Formula  Case  Functional  Remark  Result
Al2O3(0001) (α phase, clean surface)  ordered monolayer of the carboxylic acid C13H10O2 (R-COOH → RCOO* + H*, R = biphenyl-4-yl, H* on a surface anion), coverage 5.11 molecules nm⁻², 2 per surface cell  rev-vdW-DF2  -  average number of bonds anchoring the adsorbate to the surface 1 per molecule; avg. bond length, adsorbate O to substrate Al 1.79 Å
GaN, layered hexagonal, buckling suppressed by constraint, Sc dopant on 37.5% of cation sites  no applied stress, one SQS realization with cell contents Ga30Sc18N48  r2SCAN  not checked against measurements  energy relative to the wurtzite-type (B4) structure 178.3 meV per formula unit